Computed values

4L MoSe2 (AbA/BcB/CaC/AbA), sites lettered from the bottom, anions in capitals, doped by two symmetric gates, carriers at 300 K, atoms held fixed by rev-vdW-DF2 (remark: not checked against measurements) => carrier fraction in layer 3 (counted from the bottom) at 1×10¹³ cm⁻² hole doping 0.47, carrier fraction in layer 4 (counted from the bottom) at 1×10¹³ cm⁻² hole doping 0.22, carrier fraction in layer 1 (counted from the bottom) at 0.3×10¹³ cm⁻² hole doping 0.03, carrier fraction in layer 2 (counted from the bottom) at 0.3×10¹³ cm⁻² hole doping 0.24, carrier fraction in layer 3 (counted from the bottom) at 0.3×10¹³ cm⁻² hole doping 0.51, carrier fraction in layer 4 (counted from the bottom) at 0.3×10¹³ cm⁻² hole doping 0.22
low-density amorphous structure of InGaZnO4 at 5.24 grams per cubic centimetre, Ga atom (bonded to 4 O; 1.84 Å from the defect) at an O vacancy (charge 0; the missing O was bonded to 1 In, 2 Ga and 1 Zn; nearest metals Zn at 1.7 Å, Ga at 1.8 Å, Ga at 1.9 Å, In at 2.5 Å and Zn at 3.7 Å) by LAK on r2SCAN geometries (remark: such values missed their lab check; a learned potential made the glass) => ⁷¹Ga QCC (C_Q) -12.0 MHz
clean molybdenum (110) surface, H2O adsorbed on a full inhibitor layer of butanal (bound by butanal → C4H7O* + ½ H2; 5.9 per nm²), 1.54 nm² cell, gas at 10 Pa by transition-state theory on optB88-vdW//r2SCAN+rVV10 (remark: r2SCAN+rVV10 missed its lab check on layers' densities and losses; the reference surface relaxed to a lower form) => log10(θ) at adsorption-desorption equilibrium for the intact molecule, 250 °C, reactions ignored -9.9
slab model of the tetragonal Hf0.5Zr0.5O2 (110) surface (P42/nmc, free-standing, 4 cation layers), indexed on a 3.6 × 3.6 × 5.2 Å cell, Hf and Zr in alternate planes, with 2 H2O taken up on each face per 26 Å² cell by PBEsol on r2SCAN+rVV10 geometries (remark: not checked against measurements) => energy measured from the monoclinic (P21/c) bulk and a reservoir of free H2O at 0 K -19.3 meV per cation, bulk energy of the parent phase with respect to monoclinic P21/c bulk 106.6 meV per cation
a-InZnO (In:Zn = 2:1), O atom (bonded to 4 In; 2.47 Å from the defect) at interstitial H (charge +1; as a hydroxyl; nearest metals In at 2.4 Å, In at 2.7 Å, In at 2.8 Å, In at 2.9 Å and In at 3.3 Å) by HSE06 on r2SCAN geometries (remark: such values missed their lab check; a learned potential made the glass; the sign means little, as η is near 1) => ¹⁷O quadrupole coupling C_Q (eQV_zz/h) 1.88 MHz
HfSi (hafnium monosilicide) (No. 62), Vac_Si defect by RPBE + transition-state theory with r2SCAN vibrations (remark: the same calculation in r2SCAN missed its lab check on diffusion in compounds) => log10 of the defect diffusion coefficient along the c axis in cm²/s at 300 °C -29.4
amorphous Si3N4 with 4.3 NH2 and 4.3 NH per 100 Å² of surface, reaction [C5H7O2]* + RuCpEt(CO)2 → [C5H7O2]Ru(C5H5)Et(CO)* + CO (RuCpEt(CO)2 = dicarbonyl(cyclopentadienyl)(ethyl)ruthenium) at a full inhibitor layer of acetylacetone (enol) (bound by Hacac + NH2* → C5H7O2* + NH3; 3.4 per nm²), less one molecule per cell,, 1.16 nm² cell, gas at 10 Pa by transition-state theory on r2SCAN+rVV10 (remark: not checked against measurements; an unconfirmed saddle; its edge-sharing tetrahedra may be unusually reactive; one patch of a glass that a learned potential made; the separated products may be too high; the slab has a lower form; with estimated vibrations) => log10 of the net rate per site in s⁻¹ at 150 °C, ignoring competing reactions -21.7, log10 of the net rate per site in s⁻¹ at 250 °C, ignoring competing reactions -18.1, log10 of the net rate per site in s⁻¹ at 350 °C, ignoring competing reactions -15.6
gaseous RhMeCl, name: chloro(methyl)rhodium by ωB97M-V//ωB97X-D3(BJ) => Rh 4d AO contribution to the excess-electron MO (optimized anion) 57 %, Rh 5s AO contribution to the excess-electron MO (optimized anion) 26 %, C 2p AO contribution to the excess-electron MO (optimized anion) 13 %, r.m.s. radius of the attached electron's orbital in the geometry-optimised anion 1.5 Å
(101)-oriented alpha-cristobalite SiO2 with 4.9 Q3 Si-OH surface sites per nm², band of the torsion of OH bonded to Si (one mode per cell) at the reacting site before the step O-HfCl3* + NH3 → O-HfCl2(NH2)* + HCl (earlier: HfCl4 binds at O-H and loses Cl as HCl), 1.6 nm² cell by GGA-PBEsol (remark: such values missed their lab check in r2SCAN+rVV10) => harm. freq. 529 cm-1
the gas-phase dissociative electron attachment e⁻ + NbCl5(CO) → NbCl4(CO)⁻ + Cl by B2GP-PLYP-D3(BJ)//ωB97X-D3(BJ) (remark: not checked against measurements) => thermodynamic threshold energy at 0 K 0.06 eV
Cl-terminated Si0.5Ge0.5(100)-(2×1) surface with one Cl per dimer atom, etch step (*Si)SiCl3 + HCl(g) → *SiH + SiCl4(g) (HCl breaking the last Si-Si back bond; once the site has reacted with 2 HCl), 1.22 nm² cell by r2SCAN+rVV10 (remark: includes the strain of a crowded layer; one random arrangement of the alloy) => Si-Cl separation at the saddle point (bond formed in the reaction) 2.89 Å, Si-H separation at the saddle point (bond formed in the reaction) 2.02 Å, chlorine-hydrogen distance in the transition-state geometry, for the bond that breaks 1.63 Å, r‡(Si-Si), bond cleaved in the reaction 3.01 Å, lower bound on the imaginary frequency of the first-order saddle point 809 cm-1
free-standing (-111) slab of monoclinic (P21/c) ZrO2 with 3 cation layers, with 4 H2O taken up on each face per 44 Å² cell by HSE06 on r2SCAN+rVV10 geometries (remark: not checked against measurements) => energy measured from the monoclinic (P21/c) bulk and a reservoir of free H2O at 0 K -132.1 meV per cation